Simulation summary

Task: estimate the r2SCAN+rVV10 result for C10H8N4O14SYb2 (space group C2/c).
Answer: distance between the nearest oxygen and hydrogen atoms 0.97 Å, distance between the nearest nitrogen and hydrogen atoms 1.02 Å, distance between the nearest carbon and hydrogen atoms 1.08 Å, distance between the nearest carbon and oxygen atoms 1.25 Å, distance between the nearest carbon and nitrogen atoms 1.32 Å and distance between the nearest oxygen and sulfur atoms 1.48 Å

Q: What does r2SCAN give for Al2MgI8 (space group C2/m)?
A: The band gap Eg neglecting spin-orbit coupling (r2SCAN) is 3.27 eV.

Task: estimate the r2SCAN result for SnNi (space group Pbam).
Answer: Drude plasma frequency 4.27 eV, root-mean-square Fermi velocity 5.93 ×10⁵ m/s, product of resistivity and mean free path 17.1 ×10⁻¹⁶ Ω m², smallest intraband plasma frequency 2.67 eV, max. plasma freq. 5.96 eV and ρλ product along the best axis 9.27 ×10⁻¹⁶ Ω m²

Q: What does r2SCAN give for Li2Ca2Ta3O10 (space group I4/mmm)?
A: The bulk modulus is 129 GPa.

Q: What does r2SCAN give for Hf3Ni2Cu3 (space group P-62m)?
A: The bulk resistivity times mean free path along the axis where the product is largest is 21.3 ×10⁻¹⁶ Ω m².

Task: estimate the r2SCAN result for ZnNiSc2 (space group P4/mmm).
Answer: rigidity modulus 48.1 GPa, Young's modulus 124 GPa, ν 0.29, crystallographic density Dx 5.22 g/cm³, inverse volume compressibility 96.3 GPa and universal anisotropic index 0.21

Q: What does HSE06 give for C2H4N4O3S (space group P2_1/c)?
A: The computed energy gap is 4.38 eV.

Task: estimate the r2SCAN+rVV10 result for BiNaKFr (space group P-3m1).
Answer: ⟨q_Bader⟩(Fr) 0.59 e, ⟨q_Bader⟩(K) 0.70 e, ⟨q_Bader⟩(Na) 0.74 e and ⟨q_Bader⟩(Bi) -2.03 e

Task: estimate the r2SCAN result for HfCuNaSe3 (space group Pnma).
Answer: electric field gradient Vzz at Na 0.43 ×10²¹ V/m², asymmetry parameter of the electric field gradient at Na 0.06, magnitude of the Na quadrupole coupling constant 1.09 MHz, highest zero-field quadrupole resonance frequency of the Na nuclei 0.545 MHz, electric field gradient Vzz at Cu 1.98 ×10²¹ V/m² and asymmetry parameter of the electric field gradient at Cu 0.19

Task: estimate the r2SCAN result for AlOsRuTa (space group F-43m).
Answer: density of states at the Fermi level 0.018 per eV per atom

Q: What does r2SCAN+rVV10 give for AsSe (space group Pmma)?
A: The Fermi-level DOS projected onto As 4s orbitals (per eV per As atom) is 0.016, the Fermi-level DOS projected onto As 4p orbitals (per eV per As atom) is 0.15 and the Fermi-level DOS projected onto Se 4p orbitals (per eV per Se atom) is 0.029.

Q: What does r2SCAN+U give for UMgF5 (space group C2/c)?
A: The valence band effective density of states Nv at 300 K is 1.6e+21 per cm³ and the energy separation to the next valence band of the same spin is 0.00 eV.